With LDA, we obtain for FeAl3 (P42/mnm) (compare: mixture) a LDA equilibrium volume of 14.84 Å3/atom and a LDA formation energy of -0.352 eV atom⁻¹. In experiments on FeAl3 (C2/m), the formation enthalpy is -25 kcal/mol (298 K).
Calculations on ZnCo(SeO$_3$)$_2$ (Pnn2) with r2SCAN+U yield a site magnetic moment (max.) of 2.62 μ_B, a μ$_{0M}$ of 0.00 T and an energy advantage of parallel spin alignment over the best alternative arrangement of -3 meV per magnetic atom.
Calculations on the lithium molybdenum fluoride LiMoF$_4$ (P2/c) with PBE yield a site magnetic moment (max.) of 0.71 μ_B, a μ$_{0M}$ of 0.00 T and an energy advantage of parallel spin alignment over the best alternative arrangement of -447 meV per magnetic atom.
With PBE, we obtain for Cr$_3$CN$_2$ (R$\bar{3}$m) a volumetric mass density of 6.68 g/cm³, an energy relative to competing phases of 55 meV/atom, a crystal binding energy relative to isolated atoms of 5.46 eV atom⁻¹ and a N(E$_F$) of 0.70 per eV per atom.
Calculations on Sr$_4$FeOS$_4$ (Cmc2$_1$) with r2SCAN yield a magnetic moment per atom of 0.00 μB/atom.
With vdW-DF-cx, we obtain for Ta$_2$TeSe$_3$ (P6$_3$mc) (remark: the magnetic order is undecided) a site magnetic moment (max.) of 0.14 μ_B, a μ$_{0M}$ of 0.04 T, an absolute DOS spin polarization at E$_F$ of 0.0 % and an energy advantage of parallel spin alignment over the best alternative arrangement of 3 meV per magnetic atom.
With G0W0 with spin-orbit coupling, we obtain for bismuthinite (Bi2S3) (Pnma) a computed band gap of 1.59 eV. As measured, Bi2S3 (Pnma) has a band gap of 1.3 eV (orthorhombic).
Calculations on IrTeBr (P3m1) with HSE06 yield a computed E$_g$ (direct) of 2.26 eV.
With r2SCAN+rVV10, we obtain for the rubidium palladium selenide Rb$_2$PdSe$_2$ (Immm) a V/N of 28.8 Å3/atom.
Calculations on the magnesium beryllium phosphide MgBe$_5$P$_4$ (P2/m) with r2SCAN yield a computed E$_g$ (direct) of 1.40 eV.
Calculations on Ba$_3$Si$_6$O$_{12}$N$_2$ (P$\bar{3}$) with r2SCAN+rVV10 yield a volumetric mass density of 4.25 g/cm³, an energy relative to competing phases of -21 meV/atom and a crystal binding energy relative to isolated atoms of 6.44 eV atom⁻¹.
With r2SCAN, we obtain for Ti$_5$CuSn$_3$ intermetallic (P6$_3$/mcm) a V/N of 17.8 Å3/atom.